Formula & Space group & Functional & Remark & Result \\
\hline
tetragonal WRuCo$_{2}$ & P4/mmm, no. 123 & DFT-r2SCAN & - & formation energy per atom 0.1 eV/atom \\
orthorhombic HfRhPdAg & Pmmm, no. 47 & HSE12 & without LO-TO splitting & highest optical phonon frequency at Γ 221 cm^-1 \\